Calculated properties

Q: What does DFT-r2SCAN give for Ir (space group Fm3̄m, cubic) (in biaxial tension in (100), equal strains in the plane, free along its normal) (remark: not checked against measurements; approximate; only a few wavevectors were tested)?
A: The true stress at the first instability (by a soft phonon) is 30.1 GPa and the engineering biaxial strain at the first instability is 6.0 %.

Task: estimate the DFT-r2SCAN result for WSi₂ (space group I4/mmm, tetragonal) (C11b structure, in tension along [101], other stresses relaxed) (remark: not checked against measurements; approximate; only a few wavevectors were tested).
Answer: true stress at the first instability (by a soft phonon) 37.0 GPa and engineering tensile strain at the first instability 11.3 %